When TaSiCSn (R3m) is calculated with AM05, the density of states within about 0.2 eV of the Fermi energy is 0.762 states/eV per atom and the average Fermi velocity is 3.360 10⁵ m/s. When La3FeSb (P4mm) is calculated with HSE06 hybrid DFT (remark: without LO-TO splitting), the maximum zone-center phonon frequency (no LO-TO splitting) is 208 cm^-1. When LaAlWO6 (P312) is calculated with PET-OMAD-S+D3(BJ) (machine-learned potential) (remark: without LO-TO splitting), the maximum zone-center phonon frequency (no LO-TO splitting) is 799 cm^-1. When greenockite (CdS) (-1.5% uniaxial strain along [1-100]) is calculated with PET-OMat-S (machine-learned potential), the strain energy is 0.874 meV/atom and the longitudinal stress in uniaxial tension (+) or compression (−) is -0.708 GPa. We ran DFT (PBEsol) on CsF2 (I4/mmm) (+5.4% shear strain between [110] and [001]) (remark: doubtful: the differences between the cells may be largely numerical noise or rounding; without LO-TO splitting) and found that its maximum zone-center phonon frequency (no LO-TO splitting) is 302 cm^-1. When CdInSbS (R3m) is calculated with PET-OMAD-S (machine-learned potential) (remark: without LO-TO splitting), the maximum zone-center phonon frequency (no LO-TO splitting) is 272 cm^-1. When Ca3As2P (P-62m) (+1.5% uniaxial strain along [0001]) is calculated with r2SCAN meta-GGA (remark: without LO-TO splitting), the maximum zone-center phonon frequency (no LO-TO splitting) is 405 cm^-1. When Ag3SbO4 (P-43n) is calculated with BEEF-vdW, the average volume per atom is 16.5 A^3/atom. We ran DFT-LDA on AuInSn (F-43m) and found that its average volume per atom is 23.2 A^3/atom. We ran DFT (PBEsol) on spinel Mg2SiO4 (-1.2% biaxial strain in the (001) plane) and found that its strain energy is 3.142 meV/atom and its average in-plane normal stress (+ tensile, − compressive) is -4.550 GPa. When hexagonal ZrO is calculated with BEEF-vdW, the calculated band gap is 0.00 eV. We ran optPBE-vdW on ordered Si0.5Ge0.5BiSe3 (P31m) and found that its electron band mass is 0.15 m_e. When TiWN (P31m) is calculated with r2SCAN+rVV10, the density of states within about 0.2 eV of the Fermi energy is 0.380 states/eV per atom. We ran r2SCAN+rVV10 on CrTiSi3C5 (P3m1) (+0.5% biaxial strain in the (0001) plane) and found that its average volume per atom is 11.1 A^3/atom. We ran r2SCAN meta-GGA on CdHfN2 (R-3m) and found that its average volume per atom is 14.9 A^3/atom. When Ge2As2Te5 (P-3m1) (-1.6% biaxial strain in the (10-10) plane) is calculated with HLE16, the calculated minimum vertical band gap is 0.440 eV.